First-principles data

beta-Si3N4 [P63/m], N on Si's site, charge -2, spin 1/2, about C1 symmetry, nucleus: N with 2 N at 1.42 to 1.43 Å, part of the defect and with the most spin by r2SCAN on HSE06 geometries → quadrupole coupling eQVzz/h of ¹⁴N 4.79 MHz, net spin on the atom (in its Voronoi cell) 0.642 electrons